DFT-r2SCAN run on hexagonal InN (indium nitride) [P63mc, No. 186], threading screw (c-type) dislocation, Burgers vector [0001], line along [0001], core structure: double 6 ring, with its middle columns unbonded, dipole array with cores 21 Å apart (remark: not checked against measurements; the cell has little or no gap, so it may not be converged) finished: smallest In-N bond distance in the core region = 2.04 Å, maximum In–N bond length at the dislocation core = 2.40 Å